Computed values

According to r2SCAN+rVV10, the reaction F(g) → F(surface) on bare Cu(110) following fluorine adsorption, 1.4 × 10¹⁴ cm⁻² F added (0.72 nm² cell) (remark: this method missed its lab check) has a mean reaction energy (from zero up to this coverage) of -4.33 eV. At the HSE06//r2SCAN+rVV10 level, the reaction OH(surface) + 1/2 Cl2(g) → Cl(surface) + 1/2 O2(g) + 1/2 H2(g) on AlN(10-10), with one OH on each top Al and one H on each top N, after replacing 2.2 OH per nm² by Cl (0.93 nm² cell) (remark: not checked against measurements; the starting surface has a lower form) shows a mean reaction energy (from zero up to this coverage) of 1.48 eV. At the HSE06//r2SCAN+rVV10 level, the reaction OH(surface) + HCl(g) → Cl(surface) + H2O(g) on Si(100)-(2×1) slab, one OH plus one H per dimer, every OH on the same row side, after Cl substitution of 2.5 OH per square nanometre (1.18 nm² cell) (remark: r2SCAN+rVV10 missed its lab check on metals) shows a mean reaction energy (from zero up to this coverage) of -0.19 eV and a mean reaction energy (from 1.7 per nm² up to this coverage) of -0.16 eV. At the RPBE//r2SCAN+rVV10 level, the reaction 1/2 F2(g) → F(surface) on bare Al(110) following fluorine adsorption, 17.8 × 10¹⁴ cm⁻² F added (0.90 nm² cell) (remark: r2SCAN+rVV10 missed its lab check; a rebuilt layer, which a real surface needn't reach) shows a mean reaction energy (from zero up to this coverage) of -4.23 eV and a mean reaction energy (from 13.3 per nm² up to this coverage) of -4.15 eV. According to rev-vdW-DF2//r2SCAN+rVV10, the reaction O(surface) + 2 HBr(g) → 2 Br(surface) + H2O(g) on surface obtained from bare a-HfO2 by exchanging 5.0 O per nm² for 2 Br apiece (1.20 nm² cell) (remark: not checked against measurements; a rebuilt layer, which a real surface needn't reach; one patch of a glass that a learned potential made) has a mean reaction energy (from zero up to this coverage) of -1.14 eV and a mean reaction energy (from 2.5 per nm² up to this coverage) of -0.56 eV. At the HSE06//r2SCAN+rVV10 level, the reaction 1/2 F2(g) → F(surface) on initially bare Si0.5Ge0.5(100), with buckled dimers (p(2×2)), after adsorbing 16.3 F per nm² (1.23 nm² cell) (remark: r2SCAN+rVV10 missed its lab check on metals; a rebuilt layer, which a real surface needn't reach; one random arrangement of the alloy) shows a mean reaction energy (from zero up to this coverage) of -4.24 eV and a mean reaction energy (from 13.1 per nm² up to this coverage) of -4.10 eV. According to HSE06//r2SCAN+rVV10, the reaction 2 N(surface) + 3 H2O(g) → 3 O(surface) + 2 NH3(g) on rearranged form of bare β-Si3N4(0001), after replacing 2 N by 3 O at 4.0 places per nm² (1.50 nm² cell) (remark: not checked against measurements; a rebuilt layer, which a real surface needn't reach; its edge-sharing tetrahedra may be unusually reactive) has a mean reaction energy (from zero up to this coverage) of -5.33 eV and a mean reaction energy (from 2.7 per nm² up to this coverage) of -5.40 eV.